DFT results

[PBEsol+SOC] TiFe2Ga in Fm-3m: calculated E_g = 0.00 eV
[PBEsol+DMFT] CoPtSi in P4/nmm: calculated E_g = 0.00 eV
[r2SCAN] BiCdBaF in P4/nmm, (100)-oriented surface, 6.9 Å thick: calculated E_g = 0.50 eV
[r2SCAN] Mo4BSi in P4/mcc, (101)-oriented surface, 3.7 Å thick: calculated E_g = 0.00 eV
[HSE12s] NiPtHf2Si2 in R3m: calculated E_g = 1.00 eV
[PBEsol] Y2CuAl3 in Cm, (010) surface, 6.6 Å film: calculated E_g = 0.00 eV
[HSE06] SnZnCa in Pnma, (001)-oriented surface, 4.0 Å thick: calculated E_g = 0.81 eV
[PBEsol] Ni2Sr2As2N in C2/m: calculated E_g = 0.00 eV
[HSE06] GaRu4Ti5 in P4/mmm, (110)-oriented surface, 6.5 Å thick: calculated E_g = 0.00 eV
[HSE06] ZrScP2 in P4/mmm: calculated E_g = 0.00 eV
[HSE12] MnCo4 in I4/m, (110) surface, 11.6 Å film: calculated E_g = 0.00 eV
[HISS] HfGeO4 in P-421m, (100)-oriented surface, 4.6 Å thick: calculated E_g = 5.46 eV
[PBEsol] VCu3SeS3 in R3m: calculated E_g = 0.96 eV
[HSE06] PbSn4Se5S in C2/m: calculated E_g = 0.00 eV
[r2SCAN] ScFeCo2Sb2 in Pmn21: calculated E_g = 0.00 eV
[HSE12] CoOsBaO6 in P312, (11-20)-oriented surface, 5.1 Å thick: calculated E_g = 2.62 eV
[PBEsol] Ti2Ni, (101) film, about 14 Å thick ({310} on the underlying cubic axes), with Sc for the outermost Ti: calculated E_g = 0.00 eV
[PBEsol] Zr6CN2 in P-31m, (10-10)-oriented surface, 14.7 Å thick: calculated E_g = 0.00 eV
[optB86b-vdW] NiAs-type IrSb: calculated E_g = 0.00 eV
[HSE06] Sn2Pd4ScMg in R-3m, (11-20)-oriented surface, 6.8 Å thick: calculated E_g = 0.00 eV
[HSE06] BiAu in Fm-3m: calculated E_g = 0.00 eV
[PBEsol] ordered Na0.75Li0.25N3 in C2/m: calculated E_g = 3.88 eV
[HSE06] Ir2SrSi2, (100)-oriented slab, film thickness ~8 Å, plane indexed on the ordered lattice, Ru replacing the outermost Ir atoms: calculated E_g = 0.00 eV
[PBEsol] SmCu2In in Fm-3m, (110) surface, 4.7 Å film (remark: not the ground state): calculated E_g = 0.00 eV